Computed values

[r²SCAN+rVV10] RbNiThS3 (space group Cmcm): largest spin moment within a sphere = 0.84 μB
[DFT (r2SCAN)] Zr3NbC4 (space group R-3m, rhombohedral): unscreened plasma energy of free electrons = 4.22 eV, least unscreened plasma energy over polarisations = 4.08 eV, lowest plasmon = 16.73 eV, sunlight absorbed by an opaque piece = 53 %, daylight through a 10 nm film = 32 %, width of hyperbolic range = 0.00 eV
[DFT (r2SCAN)] LaAu2Zn (space group Pnma): unscreened plasma energy of free electrons = 2.42 eV, least unscreened plasma energy over polarisations = 2.30 eV, lowest plasmon = 11.13 eV, plasmonic quality −ε1/ε2 at 633 nm = 0.32, sunlight absorbed by an opaque piece = 39 %, daylight through a 10 nm film = 26 %
[DFT (r2SCAN)] PtAuF6 (space group P-1, triclinic): bulk modulus = 37 GPa